Computed values

crystal & theory & shortest Ge-C separation between the reactant's central atom and its leaving ligand [Å] & d$_{max}$(Ge-C) to the leaving ligand in the reactant [Å] & total Wiberg-Mayer bond order to the dissociating ligand & net Bader charge on the leaving group in the reactant [e] & D$_e$ (frozen fragment geometries) [kJ/mol] \\
\hline
gas-phase reaction GeH2(C2H4) → GeH2 + C2H4 & PBE0-D3(BJ) & 2.136 & 2.377 & 1.17 & -0.09 & 130 \\